DFT results

Bi4 Sr3 Zn2 (C2/m) / r²SCAN+rVV10 / nearest neighbours (Zn–Bi) 2.84 Å / nearest neighbours (Sr–Bi) 3.26 Å
LaAuZn2 (Amm2) / r²SCAN / nearest neighbours (Zn–Zn) 2.57 Å / nearest neighbours (Au–Zn) 2.75 Å / nearest neighbours (La–Zn) 3.05 Å
Ge4 Pd4 Yb3 (Immm) / r²SCAN / nearest neighbours (Pd–Ge) 2.56 Å / nearest neighbours (Yb–Ge) 2.98 Å
Pd4 Ru1 Zn5 (Pmmm) / r²SCAN / nearest neighbours (Pd–Zn) 2.61 Å / nearest neighbours (Ru–Zn) 2.61 Å
Cu4 Mg1 (I4/m) / r²SCAN / nearest neighbours (Cu–Cu) 2.50 Å / nearest neighbours (Mg–Cu) 2.63 Å
F9 Pb2 Rb3 Sr1 (P-3m1) / r²SCAN / nearest neighbours (Pb–F) 2.37 Å / nearest neighbours (Sr–F) 2.37 Å / nearest neighbours (Rb–F) 3.01 Å
K1 Ni1 O4 Pa1 (Imma) / r²SCAN+U / nearest neighbours (Ni–O) 2.09 Å / nearest neighbours (Pa–O) 2.09 Å / nearest neighbours (K–O) 2.40 Å
Ca2 Mn1 Pt4 Si3 (P-4m2) / r²SCAN / nearest neighbours (Pt–Si) 2.35 Å / nearest neighbours (Mn–Pt) 2.51 Å / nearest neighbours (Ca–Pt) 3.19 Å
Al7 Cu1 La2 (P-4m2) / r²SCAN / nearest neighbours (Al–Al) 2.56 Å / nearest neighbours (Cu–Al) 2.56 Å / nearest neighbours (La–Al) 3.30 Å
Cu3 Mn1 Zn12 (P4/mmm) / r²SCAN / nearest neighbours (Cu–Zn) 2.63 Å / nearest neighbours (Zn–Zn) 2.63 Å / nearest neighbours (Mn–Zn) 2.68 Å
filled skutterudite BaOs4Sb12 / r²SCAN / nearest neighbours (Os–Sb) 2.65 Å / nearest neighbours (Ba–Sb) 3.56 Å
Br5 Na1 Os1 (C2/c) / r²SCAN+rVV10 / nearest neighbours (Os–Br) 2.48 Å / nearest neighbours (Na–Br) 2.93 Å
Ba2CuMnAl2F14 (C2/c) / r²SCAN+U / nearest neighbours (Al–F) 1.78 Å / nearest neighbours (Cu–F) 1.89 Å / nearest neighbours (Mn–F) 2.12 Å / nearest neighbours (Ba–F) 2.68 Å
K2Mn(SO4)2·2H2O (P-1) / r²SCAN+U / nearest neighbours (H–O) 0.97 Å / nearest neighbours (S–O) 1.47 Å / nearest neighbours (Mn–O) 2.16 Å / nearest neighbours (K–O) 2.73 Å
Ba2Pt4InSb3 (P-4m2) / r²SCAN / nearest neighbours (Pt–Sb) 2.71 Å / nearest neighbours (Pt–In) 2.73 Å / nearest neighbours (Ba–Pt) 3.54 Å
Al1 Be2 F8 Rb1 (R-3m) / r²SCAN / nearest neighbours (Be–F) 1.48 Å / nearest neighbours (Al–F) 1.79 Å / nearest neighbours (Rb–F) 3.01 Å